The reaction O-Sb(NMe2)2* + H2O + H2O → O-Sb(NMe2)(OH)* + HNMe2 + H2O (co-reactant's ligand exchange; following O-H* + Sb(NMe2)3 → O-Sb(NMe2)2* + HNMe2; the grafted Sb is bonded to one O of the surface) on low-cristobalite SiO<sub>2</sub>(101) with 4.9 single silanol groups per square nanometre (1.63 nm² cell) was studied in r²SCAN+rVV10, where its d(H–O) at the TS (bond formed) equals 1.34 Å, its d(H–N) at the TS (bond formed) equals 1.24 Å, its d(Sb–O) at the TS (bond formed) equals 2.42 Å, its R(O-H) in the transition-state geometry, shorter of the two bonds broken equals 1.10 Å, its TS bond length of the longer of the two O–H bonds that are cleaved equals 1.26 Å and its d(Sb–N) at the TS (bond cleaved) equals 2.16 Å. Within r²SCAN+rVV10, the reaction H2 → H* + H* (dissociative adsorption) on bare monoclinic WO3(001) (1.08 nm² cell) is found to have a d(H–O) at the TS (bond formed) of 1.11 Å, a d(H–W) at the TS (bond formed) of 1.93 Å, a TS bond length of the H–H bond that is cleaved of 1.12 Å and a lower bound on the imaginary mode frequency at the first-order saddle point of 261 cm⁻¹.